Computed values

| Compound | Case | Functional | Remark | Smallest-magnitude principal value of the ⁷⁵As hyperfine tensor [MHz] | Intermediate-magnitude principal value of the ⁷⁵As hyperfine tensor [MHz] | Largest-magnitude principal value of the ⁷⁵As hyperfine tensor [MHz] |
|---|---|---|---|---|---|---|
| zinc-blende gallium monoarsenide | Os on the Ga site, charge 0, spin 1/2, about C3v symmetry, nucleus: As with 4 Ga at 2.45 Å, 6.12 Å from the atom with the most spin, mean of 3 alike | DFT-HSE06 | sensitive to the k-mesh; the isotropic part lacks core polarization; in a test radical the isotropic part was over 25% off the all-electron value | 48.5 | 49.6 | 56.8 |